First-principles data

compound & symmetry & method & C 2p orbital occupancy per atom & occupied C 2p band centre relative to the VBM [eV] & H 1s orbital occupancy per atom & occupied H 1s band centre relative to the VBM [eV] & N 2p orbital occupancy per atom & occupied N 2p band centre relative to the VBM [eV] \\
\hline
orthorhombic C8H7N3S2 & P212121 & r2SCAN+rVV10 & 2.5 & -5.57 & 0.6 & -7.04 & 3.6 & -6.34 \\